Simulation summary

r2SCAN+SOC run on Ba3 O7 Sn2 in Cmmm, mobile electrons finished: thermoelectric power (TEP) at 300 K with doping of 1e+18 per cubic centimetre = -355 uV/K, thermoelectric power (TEP) at 300 K with doping of 1e+19 per cubic centimetre = -170 uV/K, thermoelectric power (TEP) at 300 K with doping of 1e+20 per cubic centimetre = -49 uV/K